formula; symmetry; system; functional; scattering efficiency S of the strongest band at Raman shifts from 120 to 400 cm⁻¹ [10⁻⁹ per cm and steradian]; total Raman dS/dΩ (non-LO modes, 120–400 cm⁻¹) [10⁻⁹ per cm and steradian]; area of the dominant Raman band in the 120–400 cm⁻¹ window normalised to the whole-spectrum area [%]; highest Γ-point phonon frequency without LO–TO splitting [cm-1]
La2MoO6; I41/acd; window: 120 400; r2SCAN meta-GGA; 192.1; 713.0; 11; 916